DFT results

Formula  Space group  Case  Method  Electron work function [eV]
tetragonal Ta2VO6  I41/amd  (105) surface plane  r2SCAN  4.2
rhombohedral LaZr3C2N2  R-3m  (01-18) surface plane  r2SCAN  2.6
orthorhombic MoNiPd  Pmmn  (010) surface plane, spin-restricted  r2SCAN  5.1
orthorhombic Y3Ni2RhSb3  Imm2  (110) surface plane, spin-restricted  PBEsol  3.8
hexagonal GaTa3Se6  P6322  (0001) surface plane  r2SCAN  4.7
Zr3Fe2Ge2Si  Cmcm  (130) surface  r2SCAN  4.2
monoclinic Co2SiP  C2/m  (11-1) surface plane, spin-restricted  r2SCAN  4.8
rhombohedral Cd2Al2C  R-3m  (01-18) surface plane  r2SCAN  3.7